1. Mg2Ni4C in I41/amd, no. 141: DFT (r2SCAN) electric field gradient V_zz at Mg -0.72 ×10²¹ V/m², EFG asymmetry parameter η at the Mg site 0.07, Mg NQCC (absolute value) 3.47 MHz, highest Mg NQR frequency 1.04 MHz, electric field gradient V_zz at C 0.06 ×10²¹ V/m², EFG asymmetry parameter η at the C site 0.00
2. Ca3SbN in Pm-3m, no. 221: DFT (r2SCAN) m_e* 0.29 m_0
3. NaCl-type HgSe: DFT (r2SCAN) Hg 5d partial density of states at the Fermi level per eV per Hg atom 0.11, Se 4p partial density of states at the Fermi level per eV per Se atom 0.95
4. K4ZnSi2O7 in P-1, no. 2: r2SCAN shifted to the HSE06 gap optical absorption edge at 1 μm⁻¹ (direct transitions only) 5.64 eV, computed offset of the absorption onset above the band gap 1.14 eV, optical absorption edge at 10 μm⁻¹ (direct transitions only) 6.58 eV, α_dir(589 nm) 0.00 per μm, theoretical maximum power conversion efficiency of a 0.5 μm thick solar cell from direct absorption 0.0 %
5. Ti2ZnAl3 in Cmmm, no. 65: DFT (r2SCAN) imaginary part of the dielectric constant due to interband transitions at 0.5 eV 41, imaginary part of the dielectric constant due to interband transitions at 0.75 eV 36, imaginary part of the dielectric constant due to interband transitions at 1 eV 35, imaginary part of the dielectric constant due to interband transitions at 1.25 eV 29, imaginary part of the dielectric constant due to interband transitions at 1.5 eV 24, imaginary part of the dielectric constant due to interband transitions at 2 eV 21
6. Rb6NiSi2O8 in P-1, no. 2: r2SCAN+SOC spin-orbit-induced spin splitting in the valence band 0.00 meV, spin-splitting parameter α of the valence band 0.00 eV Å, conduction band spin-splitting energy 0.00 meV, conduction-band spin-splitting constant α 0.00 eV Å
7. La2Pd3AgSb4 in P-4m2, no. 115: DFT (r2SCAN) per-atom electron population of the occupied La(5d) states 2.1, occupied La 5d band center relative to the Fermi level -2.56 eV, per-atom electron population of the occupied La(4f) states 0.2, occupied La 4f band center relative to the Fermi level -1.59 eV, per-atom electron population of the occupied Pd(4d) states 9.3, occupied Pd 4d band center relative to the Fermi level -3.55 eV
8. CH4S in C2/c, no. 15: r2SCAN+rVV10 shortest C–H distance 1.09 Å, shortest S–S distance 2.10 Å
9. Zr5C4 in R-3m, no. 166: DFT (r2SCAN) average Bader volume per Zr atom 14.3 Å3, average Bader volume per C atom 14.9 Å3
10. ZnMoF5 in C2/c, no. 15: r2SCAN+U Mo NQCC (absolute value) 3.33 MHz, highest Mo NQR frequency 0.978 MHz
11. Fr2KScI6 in Fm-3m, no. 225: r2SCAN+rVV10 E_above_hull 32 meV per atom, density ρ 4.63 g/cc, energy of formation including the spin-orbit interaction -1.599 eV/atom
12. La2Cu7Al12 in P-3: DFT (r2SCAN) (remark: metallic, and in good metals electrons carry most of the heat) bulk modulus divided by modulus of rigidity 2.47, longitudinal speed of sound 5.49 km s⁻¹, shear wave velocity 2.82 km s⁻¹, average sound speed v_avg 3.15 km s⁻¹, Debye temperature 368 K, lower limit of lattice thermal conductivity 0.95 W/mK
13. Ni3GeSe2S2 in C2, no. 5: DFT (r2SCAN) net magnetic moment μ 0.00 μB per atom
14. Bi3Se4 in R-3m, no. 166: r2SCAN+rVV10 (remark: elastically unstable) elastic constant C11 55.9 GPa, elastic constant C12 59.4 GPa, elastic constant C13 26.8 GPa, elastic constant C33 34.8 GPa, elastic constant C44 20.5 GPa, elastic constant C14 9.1 GPa
15. LaIrAuGe2 in P4/nmm, no. 129: DFT (r2SCAN) imaginary part of the dielectric constant due to interband transitions at 3 eV 11, imaginary part of the dielectric constant due to interband transitions at 5 eV 8.3
16. SrMg9Ag3 in C2/m, no. 12: DFT (r2SCAN) unscreened Drude plasma energy 5.00 eV, minimum unscreened plasma energy over polarizations 4.82 eV, first (lowest) plasmon energy 9.58 eV, −ε′/ε″ (633 nm) 1.4, total solar absorptance of an opaque surface 19 %, visible light transmittance of a 10 nm film 30 %